Simulation summary

Crystal; Space group; System; Functional; Remark; Highest Γ-point phonon frequency [cm^-1]
Zn2Ga2O5; R3m; -1.5% biaxial strain in the (10-10) plane; PBEsol; without LO-TO splitting; 676